Crystal  Symmetry  System  Theory  Result  lab value
low-cristobalite AlPO4  C2221  -  MACE-MPA-0 (machine-learned potential)  formation energy -2.84 eV/atom  AlPO4 (phase not stated): formation enthalpy -1733.8 kJ/mol (single crystal, 298 K)
(110) tetragonal CoNiCdGe surface  #99  4.0 Å thick layer  DFT (PBEsol)  density of states within about 0.2 eV of the Fermi level 1.390 states/eV per atom  -
hexagonal actinium mononitride (AcN)  #186  (10-10) surface plane, 11.0 Å thick layer  PET-OMat-S (machine-learned potential)  surface energy 0.61 J/m2  -
Ge2Si5C  Pmm2  -  PBE+D3(BJ)  density of states within about 0.4 eV of the Fermi level 0.053 states/eV per atom  -